Task: estimate the PET-MAD-S 1.6 (machine-learned potential) result for orthorhombic Hf1 N2 Ti2 [Immm, no. 71].
Answer: lowest zone-centre optic mode frequency (negative when imaginary) 163.3 1/cm